the reactant complex of the gas-phase silylation Cu(dmap)2 + SiHCl3 → Cu(SiCl3)(dmap) + Hdmap (doublet; Hdmap: 1-dimethylamino-2-propanol, dmap: 1-dimethylamino-2-propoxide) was studied in r2SCAN-D4//ωB97X-D3(BJ) (remark: not checked against measurements), where its 298 K enthalpy referenced to the isolated reactants equals -21.8 kJ/mol.
Within PW6B95-D3(BJ)//ωB97X-D3(BJ), the initial complex of PtF₆ with Al(CH₃)₂Cl on the gas-phase ligand-exchange pathway to PtClF₅ + Al(CH₃)₂F (triplet) (remark: not checked against measurements; strong spin-orbit coupling is left out) is found to have a 298 K enthalpy referenced to the isolated reactants of -340.8 kJ/mol.
the reactant complex (RC) of NiCl₂ + CH₃C(O)OH → Ni(CH₃C(O)O)Cl + HCl, a gas-phase protolysis (triplet) was studied in ωB97M-V//ωB97X-D3(BJ) (remark: not checked against measurements), where its 298 K enthalpy referenced to the isolated reactants equals -109.8 kJ/mol.
Within r2SCAN-D4//ωB97X-D3(BJ), the post-reaction complex for the gas-phase ligand metathesis MoH(O)₂Br + AlH₃ → MoH₂(O)₂ + AlH₂Br (singlet) (remark: not checked against measurements) is found to have a 298 K enthalpy referenced to the isolated reactants of -173.8 kJ/mol.
Within ωB97M-V//ωB97X-D3(BJ), the product-side complex in the gas-phase protolytic ligand exchange Si(NH₂)₃(OCH₃) + NH₃ → Si(NH₂)₄ + CH₃OH (singlet) (remark: not checked against measurements) is found to have a 298 K enthalpy referenced to the isolated reactants of 20.8 kJ/mol.
Within PBE0-D3(BJ)//ωB97X-D3(BJ), an intermediate in the gas-phase oxidative addition of SiHCl₃ to RhCl(CO) to give RhH(SiCl₃)Cl(CO) (triplet, with both the old and the new bonds) (remark: not checked against measurements) is found to have a 298 K enthalpy referenced to the isolated reactants of -40.7 kJ/mol.
Within PBE0-D3(BJ)//ωB97X-D3(BJ), an intermediate in the gas-phase ligand-exchange reaction MoI₄ + Zn(C₂H₅)₂ → Mo(C₂H₅)I₃ + Zn(C₂H₅)I (triplet, with both the old and the new bonds, off the path) (remark: not checked against measurements) is found to have a 298 K enthalpy referenced to the isolated reactants of -38.8 kJ/mol.
Within r2SCAN-D4//ωB97X-D3(BJ), the pre-reactive complex of the abstraction IrH(CO)₄ + Cl → Ir(CO)₄ + HCl in the gas phase (doublet) (remark: not checked against measurements; strong spin-orbit coupling is left out) is found to have a 298 K enthalpy referenced to the isolated reactants of -97.0 kJ/mol.